RPBE ΔSCF on r2SCAN+rVV10 geometries run on clean, distorted cubic TaN(100) surface, surface Ta atom (bonded to 5 N, and to Si of the adsorbate; 0.6 Å below the adsorbate-free surface's top heavy atom) beside reacted SiH2Cl2 (split into ClH2Si (on Ta) and Cl (on Ta)), at a coverage of 0.65/nm² (remark: its lab check passed, but had no case like this; the thin slab distorts; the surface is metastable, as it has a lower form; the slab is probably too thin, so it may be 0.4 eV off; other products may be lower) finished: Ta 4f7/2 binding energy shift relative to the substrate peak = -0.45 eV